Computed values

At the r2SCAN meta-GGA level, Cd5SSe3Te in R3m (+2.4% uniaxial strain along [11-20]) shows an energy relative to the unstrained cell of 2.239 meV/atom and a uniaxial stress, positive in tension of 1.015 GPa. At the GFN1-xTB (tight binding) level, white tin (Sn) (-1.5% strain applied along the [110] axis) shows an energy relative to the unstrained cell of 1.299 meV/atom and a uniaxial stress, positive in tension of -1.107 GPa. At the DFT (PBEsol) level, Ca2SnGeSe4 in P2/m (-2.25% biaxial strain in the (001) plane) shows an energy relative to the unstrained cell of 6.807 meV/atom and a mean in-plane stress, positive in tension of -1.976 GPa. At the r2SCAN+D3(BJ)-ATM level, zinc-blende ZnSe (+3% uniaxial deformation along [001], cell otherwise fixed) shows an energy relative to the unstrained cell of 5.682 meV/atom and a uniaxial stress, positive in tension of 2.671 GPa.